Computed values

crystal & space group & functional & remark & result \\
\hline
Cd₃F₂BrCl₃ & Fmm2, no. 42 & SevenNet-0 (machine-learned potential) & - & G_H 8.12 GPa; VRH Young's modulus 22.18 GPa; ω_max(Γ) of the simulation cell 430.1 cm-1 \\
Ca₆SnPbO₂ & Fm3̄m, no. 225 & DFT-PBE & doubtful & G_H 43.30 GPa; VRH Young's modulus 102.0 GPa; Poisson's ratio from the Hill-averaged bulk and shear moduli 0.178; longitudinal acoustic velocity (polycrystalline average) 5.050 km s⁻¹; v_t (polycrystal) 3.160 km s⁻¹; Debye temperature from elastic constants 364.8 K \\
Sr₂ZrSnO₆ & P4/mmm, no. 123 & rigid-ion Morse (force field) & - & G_H 96.28 GPa; VRH Young's modulus 242.4 GPa; single-crystal elastic constant C11 289.3 GPa; single-crystal elastic constant C12 129.7 GPa; single-crystal elastic constant C13 79.91 GPa; single-crystal elastic constant C33 348.8 GPa \\
BaAg₂Ga & R3̄m, no. 166 & MACE-MPA-0 (machine-learned potential) & - & G_H 16.38 GPa; VRH Young's modulus 42.24 GPa; single-crystal elastic constant C11 72.31 GPa; single-crystal elastic constant C12 30.56 GPa; single-crystal elastic constant C13 13.90 GPa; single-crystal elastic constant C33 49.68 GPa \\
Al₃Ga₃As₄Sb₂ & Cm, no. 8 & PET-OMat-S+D3(BJ) (machine-learned potential) & - & G_H 35.95 GPa; VRH Young's modulus 90.60 GPa; ω_max(Γ) of the simulation cell 352.9 cm-1; E_mix (ref. Ga₃As₂Sb and Al₃As₂Sb, both Imm2) 1.017 meV per atom \\
zinc-blende SiGe & F4̄3m, no. 216 & GFN1-xTB (tight binding) & - & G_H 38.95 GPa; VRH Young's modulus 99.86 GPa; single-crystal elastic constant C11 114.2 GPa; single-crystal elastic constant C12 57.37 GPa; single-crystal elastic constant C44 48.11 GPa; Poisson's ratio from the Hill-averaged bulk and shear moduli 0.282 \\
MgSbSe₃ & R3̄, no. 148 & PET-MAD-S 1.6+D3(BJ) (machine-learned potential) & - & G_H 21.30 GPa; VRH Young's modulus 52.84 GPa; single-crystal elastic constant C11 84.34 GPa; single-crystal elastic constant C12 21.56 GPa; single-crystal elastic constant C13 14.29 GPa; single-crystal elastic constant C33 48.72 GPa \\
CdHgZn₂Se₄ & Pm, no. 6 & Stillinger-Weber (force field) & - & G_H 26.20 GPa; VRH Young's modulus 68.58 GPa; ω_max(Γ) of the simulation cell 317.4 cm-1 \\
CuGaSeTe & Cc, no. 9 & DFT-PBE & - & G_H 26.03 GPa; VRH Young's modulus 67.25 GPa \\
TiNbSi₄ & F222, no. 22 & PET-OMat-S (machine-learned potential) & - & G_H 116.1 GPa; VRH Young's modulus 279.3 GPa; Poisson's ratio from the Hill-averaged bulk and shear moduli 0.203 \\
InAlO3 & R32 & SevenNet-l3i5+D3(BJ) (machine-learned potential) & - & G_H 87.33 GPa; VRH Young's modulus 228.2 GPa; single-crystal elastic constant C11 346.7 GPa; single-crystal elastic constant C12 172.1 GPa; single-crystal elastic constant C13 118.5 GPa; single-crystal elastic constant C33 282.6 GPa \\
Ca2TeSe & P4/mmm & PET-MAD-S 1.6 (machine-learned potential) & - & G_H 30.58 GPa; VRH Young's modulus 74.46 GPa; E_mix (ref. CaTe and CaSe, both Fm3̄m) 42.95 meV per atom; Poisson's ratio from the Hill-averaged bulk and shear moduli 0.217; longitudinal acoustic velocity (polycrystalline average) 4.578 km s⁻¹; v_t (polycrystal) 2.751 km s⁻¹ \\
MgCd4Se5 & I-4m2 & MACE-MPA-0 (machine-learned potential) & - & G_H 13.56 GPa; VRH Young's modulus 36.55 GPa; single-crystal elastic constant C11 62.88 GPa; single-crystal elastic constant C12 22.28 GPa; single-crystal elastic constant C13 35.05 GPa; single-crystal elastic constant C33 49.49 GPa \\
Cd₃ZnTe₂Se₂ & Amm2, no. 38 & Stillinger-Weber (force field) & - & G_H 25.24 GPa; VRH Young's modulus 65.16 GPa; ω_max(Γ) of the simulation cell 291.3 cm-1; E_mix (ref. Cd₃ZnTe₄ and Cd₃ZnSe₄, both Amm2) 15.17 meV per atom; Poisson's ratio from the Hill-averaged bulk and shear moduli 0.291; longitudinal acoustic velocity (polycrystalline average) 3.848 km s⁻¹ \\
Cd5ZnP2Bi2 & Cmmm & PET-OMat-S (machine-learned potential) & - & G_H 6.80 GPa; VRH Young's modulus 19.01 GPa; ω_max(Γ) of the simulation cell 377.1 cm-1; Poisson's ratio from the Hill-averaged bulk and shear moduli 0.398; longitudinal acoustic velocity (polycrystalline average) 2.514 km s⁻¹; v_t (polycrystal) 1.037 km s⁻¹ \\
ZrTa₂Au & Ama2, no. 40 & PET-MAD-S 1.6 (machine-learned potential) & - & G_H 53.46 GPa; VRH Young's modulus 142.9 GPa; ω_max(Γ) of the simulation cell 248.9 cm-1; E_mix (ref. Zr₃Au and Ta₃Au, both Pm3̄n) 20.71 meV per atom \\